Simulation summary

[DFT (PBEsol)] Zn2Na2CS in P4mm, No. 99, at the lattice parameters of Na2Mn2CS: density of states within about 0.2 eV of the Fermi level = 0.108 states/eV per atom